At the WC level, CuFe2ScZr2 (space group I4mm) ((110)-plane biaxial strain: +3.6%) shows a density of states within about 0.4 eV of the Fermi level of 0.824 states/eV per atom. At the DFT (PBEsol) level, Mo6TaNb2 (space group C2/m) shows a volume of 16 Å³/atom.